DFT results

We ran rVV10 on WMo₃Te₈ [P-6m2, #187] and found that its largest normal-mode wavenumber at the simulation cell's Brillouin-zone center is 268.0 cm⁻¹ and its energy of mixing ΔE_mix (reference states: MoTe₂ and WTe₂, both in space group P-6m2) is -1.058 meV atom⁻¹.